Calculated properties

compound  system  theory  remark  result
amorphous InGaZnO4  interstitial Cl, mean over sites, Fermi level at the valence band's top, against Cl2 molecules  DFT (r2SCAN)  the same calculation in HSE06 failed its lab check; a learned potential made the glass  formation energy in charge state +1 0.36 eV; formation energy in charge state 0 1.23 eV; formation energy in charge state -1 1.62 eV
Hf2Si2N2O5 glass  K_i center, mean over sites, Fermi level at the valence band's top, against bcc K  DFT (r2SCAN)  the same calculation in HSE06 failed its lab check in oxides; a learned potential made the glass  formation energy in charge state +1 -3.30 eV; formation energy in charge state 0 -0.37 eV